Calculated properties

Within r²SCAN+rVV10, UC₅O₆N₂H₂ (C2/c) is found to have a formation energy of -1.20 eV per atom.